DFT results

Crystal & Symmetry & Case & Method & Strain-induced change in total energy [meV atom⁻¹] & Applied uniaxial stress (σ > 0 for tension) [GPa] \\
\hline
Ba2TiSnO6 & P4/mmm & +0.75% uniaxial strain along [001] & PET-OMat-S (machine-learned potential) & 0.484 & 1.496 \\